First-principles data

Task: estimate the rev-vdW-DF2 result for the reaction Rh(acac)* → Rh(CH3C(O)CHC(CH2)O)* + H* on Rh(100) (acac: acetylacetonate) (remark: this method missed its lab check).
Answer: energy barrier for the surface reaction from the adsorbed initial state 0.30 eV

Q: What does r²SCAN+rVV10 give for a surface Al atom (bonded to 9 Al, and to Pt of the adsorbate; 0.2 Å above the adsorbate-free surface's top heavy atom) beside reacted Pt(MeCp)Me3 (split into C3H9Pt (on Al) and C6H7 (on Al)) on pristine Al(111) (adsorption density 0.91 nm⁻²) (remark: other products may be lower)?
A: The shortest Al–Al bond is 2.82 Å, the max. Al-Al bond distance is 2.99 Å and the substrate–adsorbate bond distance d(Al–Pt) is 2.56 Å.

Q: What does LAK on r²SCAN geometries give for an O atom (bonded to 2 In, 1 Ga and 1 Zn; 2.41 Å from the defect) at an O vacancy holding one H (charge -1; as H on metal; the missing O was bonded to 3 In; nearest metals In at 1.7 Å, In at 1.8 Å, In at 2.2 Å, Zn at 3.1 Å and In at 3.2 Å) in amorphous InGaZnO₄ (a-InGaZnO₄) (remark: such values missed their lab check; a learned potential made the glass; it may ionize in a larger cell; metals trap two of the electrons, and in HSE06 such forms are almost never as stable as charge +1)?
A: The electric quadrupole coupling constant C_Q of the O-17 nucleus is -1.38 MHz.

Task: estimate the G0W0@ωB97X-D3(BJ)//ωB97X-D3(BJ) result for gaseous Ta(O)H (name: hydridooxotantalum) (remark: not checked against measurements; a ground state's spin is unsure).
Answer: binding energy of occupied level 7, counted from the highest, with levels of like energy grouped 27.3 eV